Calculated properties

- Cu$_{2}$HgSnS$_{2}$Te$_{2}$ (Fmm2), zinc incorporated on the mercury sublattice, 1 of 4 replaced: MACE-MPA-0 (machine-learned potential) energy of substitution -0.82 eV
- ScZrSnC (P$\bar{6}$m2), phosphorus incorporated on the carbon sublattice, 1 of 8 replaced: PET-OMAD-S (machine-learned potential) energy of substitution -0.59 eV
- BaCu$_{6}$SeTe$_{6}$ (P2), bismuth incorporated on the tellurium sublattice (site 2 of 4), 1 of 12 replaced: SevenNet-0+D3(BJ) (machine-learned potential) energy of substitution 0.58 eV
- Hg$_{5}$Zn$_{2}$Se$_{2}$Te$_{5}$ (Cm), cadmium incorporated on the mercury sublattice (site 5 of 5), 1 of 15 replaced: rMS-RPBEl (remark: doubtful: it includes the strain energy of another functional's geometry) energy of substitution -0.43 eV
- Ba2MgAl3Ge4 (C222), Pb substituting for Al (5-fold site), 1 in 9: r2SCAN+rVV10+SOC (remark: doubtful: it includes the strain energy of another functional's geometry) energy of substitution 0.83 eV
- MgNiSi (P4/nmm), Al substituting for Ni, 1 in 8: SevenNet-0 (machine-learned potential) energy of substitution 1.04 eV
- titanium disilicide (P3$_{2}$12), tin incorporated on the silicon sublattice, 1 of 18 replaced: SOGGA energy of substitution 1.33 eV
- Ba$_{2}$TiFeO$_{6}$ (Fm$\bar{3}$m), zirconium incorporated on the titanium sublattice, 1 of 4 replaced: GAM (remark: doubtful: it includes the strain energy of another functional's geometry) energy of substitution -1.05 eV
- In$_{2}$GaBAs$_{4}$ (Pmm2), carbon incorporated on the arsenic sublattice (next to 2 B), 1 of 16 replaced: vdW-DF2 (remark: doubtful: it includes the strain energy of another functional's geometry) energy of substitution 0.58 eV
- Na$_{3}$Sn$_{2}$F$_{6}$Cl (R$\bar{3}$c), bismuth incorporated on the tin sublattice, 1 of 4 replaced: r2SCAN+rVV10 (remark: doubtful: it includes the strain energy of another functional's geometry) energy of substitution 1.73 eV
- Ca2Pt4ZnSi3 (P-4m2), Ag substituting for Pt (site 2 of 3), 1 in 16: r2SCAN energy of substitution 1.71 eV
- H$_{2}$Cu$_{3}$O$_{2}$F$_{4}$ (P2$_{1}$/c), chlorine incorporated on the oxygen sublattice, 1 of 8 replaced: BEEF-vdW (remark: not the ground state; doubtful: it includes the strain energy of another functional's geometry) energy of substitution 1.40 eV